Computed values

compound, space group, system, experiment, functional, remark, result
SrCdO2, "R-3m, No. 166", -, -, RPBE, doubtful, directional harmonic mean hole mass ⟨1/mh*⟩⁻¹ 0.982 m₀
Ga4TeSeS2, "P3m1, No. 156", -, -, DFT (LDA), -, directional harmonic mean hole mass ⟨1/mh*⟩⁻¹ 0.233 m₀
InScO3, C2/m, -, -, DFT-PBEsol, -, directional harmonic mean hole mass ⟨1/mh*⟩⁻¹ 2.626 m₀
β-lithium orthophosphate, -, at 3 GPa, -, DFT-PBEsol, -, directional harmonic mean hole mass ⟨1/mh*⟩⁻¹ 3.019 m₀
AlInO3, "R-3c, No. 167", -, -, DFT-PBE, -, directional harmonic mean hole mass ⟨1/mh*⟩⁻¹ 1.836 m₀
MgNb2O6, P-421m, -, -, DFT-PBE, -, directional harmonic mean hole mass ⟨1/mh*⟩⁻¹ 2.325 m₀; configurational energy (P42/mnm ordering taken as zero) -0.205 meV atom⁻¹
CdZn3O4, Cm, at 8 GPa, -, DFT-r2SCAN, -, directional harmonic mean hole mass ⟨1/mh*⟩⁻¹ 0.443 m₀
HfZrGe2O8, "I-4, No. 82", under uniaxial strain of +0.5% in the [110] direction, -, DFT-PBE, doubtful, directional harmonic mean hole mass ⟨1/mh*⟩⁻¹ 1.458 m₀
dicopper selenide, "Pn-3m, No. 224", -, "Cu2Se (phase not stated): hole mass 0.5 m_e (300 K, approximate)", GLLB-SC, doubtful, directional harmonic mean hole mass ⟨1/mh*⟩⁻¹ 2.535 m₀
Sc5GaN6, "P2/m, No. 10", -, -, optB88-vdW, -, directional harmonic mean hole mass ⟨1/mh*⟩⁻¹ 0.385 m₀
LaSc2FeO6, "R3, No. 146", -, -, DFT-PBEsol, -, directional harmonic mean hole mass ⟨1/mh*⟩⁻¹ 3.457 m₀; largest on-site spin moment 3.956 μB
W2S3Te, "P3m1, No. 156", under uniaxial strain of -3.6% in the [1-100] direction, -, PBE+D3(BJ), -, directional harmonic mean hole mass ⟨1/mh*⟩⁻¹ 0.871 m₀; strain-induced change in total energy 18.14 meV atom⁻¹; applied uniaxial stress (σ > 0 for tension) -8.667 GPa